crystal & space group & system & theory & ΔE vs. the undeformed cell [meV per atom] & average in-plane normal stress (+ tensile, − compressive) [GPa] \\
\hline
Sr₅MgO₆ & C2/m & (100) in-plane biaxial strain of +1% & PET-MAD-S 1.6+D3(BJ) (machine-learned potential) & 1.880 & 1.902 \\